Calculated properties

diffusion of subsurface N toward the Mo(110) surface, θ_N = 5.3 nm⁻² (3 atoms/cell), least-bound atom, IS: lowest minimum at depth 2.15–4.3 Å, FS: lowest subsurface minimum at depth ≤ 2.15 Å, rest of the adlayer still adsorbed by BEEF-vdW on rescaled rev-vdW-DF2 geometries (remark: not checked against measurements) -> overall barrier (without zero-point energy) 1.23 eV
defective α-AlF3(01-12) surface with one AlF3 added as an ad-unit, ligand transfer F* + SiCl4 → Cl* + SiFCl3, which hands Cl to the added Al atom (originally bonded to 5 F; already with 2 Cl in place of as many F), surface unit cell of 1.92 nm² by HSE06-D3(BJ)//r2SCAN+rVV10 (remark: r2SCAN+rVV10 missed its lab check on barriers; a higher saddle may lie on the way; other bonds change too; the barrier may be largely the molecule's release from another site; the product has a lower form) -> overall barrier (largest rise from any state to a later one, desorption included) 1.24 eV